Task: estimate the PBEsol on HSE06 geometries result for the Sc_Hf–Nb_Hf center in monoclinic hafnia [P21/c, No. 14] (charge +1, spin 1/2, about C1 symmetry, nucleus: O with 3 Hf at 2.03 to 2.16 Å, 2.83 Å from the atom with the most spin).
Answer: a_iso(¹⁷O) -3.62 MHz, anisotropic ¹⁷O hyperfine coupling constant b (A∥ = a + 2b) -9.68 MHz, CQ(¹⁷O) -1.02 MHz and N↑ − N↓ in the atom's Voronoi cell 0.061 electrons

Q: What does PBEsol on HSE06 geometries give for the Sc_Zr–C_O center in monoclinic zirconium dioxide (charge 0, spin 1/2, on the O site with 3 Zr at a mean 2.09 Å, about C1 symmetry, nucleus: O with 3 Zr at 2.15 to 2.25 Å and 1 Sc at 2.21 Å, 2.66 Å from the atom with the most spin) (remark: this charge is never the stable one)?
A: The a_iso(¹⁷O) is -17.1 MHz, the anisotropic ¹⁷O hyperfine coupling constant b (A∥ = a + 2b) is -6.30 MHz, the CQ(¹⁷O) is 0.79 MHz and the N↑ − N↓ in the atom's Voronoi cell is 0.045 electrons.

Q: What does DD-PBE0 on HSE06 geometries give for the Zn_Al–Y_Al center in alpha-aluminum oxide [R-3c, No. 167] (charge 0, spin 1/2, about C1 symmetry, nucleus: O with 4 Al at 1.86 to 2.00 Å, 2.48 Å from the atom with the most spin)?
A: The a_iso(¹⁷O) is -13.7 MHz, the anisotropic ¹⁷O hyperfine coupling constant b (A∥ = a + 2b) is -12.9 MHz and the N↑ − N↓ in the atom's Voronoi cell is 0.070 electrons.

Q: What does PBEsol on HSE06 geometries give for the C_O–Be_Ga center in β-gallium(III) oxide (charge 0, spin 1/2, on the Ga site with 4 O at a mean 1.84 Å and the O site with 3 Ga at a mean 1.87 Å, about C1 symmetry, nucleus: O with 1 C at 1.47 Å and 3 Ga at 1.99 to 2.23 Å, 1.47 Å from the atom with the most spin) (remark: this charge is never the stable one)?
A: The a_iso(¹⁷O) is -4.12 MHz, the anisotropic ¹⁷O hyperfine coupling constant b (A∥ = a + 2b) is -9.02 MHz, the CQ(¹⁷O) is -6.16 MHz and the N↑ − N↓ in the atom's Voronoi cell is 0.053 electrons.

Task: estimate the r²SCAN on HSE06 geometries result for the Ti_Mg–B_Mg center in magnesium oxide (MgO) (charge +2, spin 1/2, about C1 symmetry, nucleus: O with 1 Ti at 2.01 Å and 4 Mg at 2.02 to 2.11 Å, 2.01 Å from the atom with the most spin) (remark: in a test radical the isotropic part was over 25% off the all-electron value).
Answer: a_iso(¹⁷O) 0.01 MHz and anisotropic ¹⁷O hyperfine coupling constant b (A∥ = a + 2b) -3.42 MHz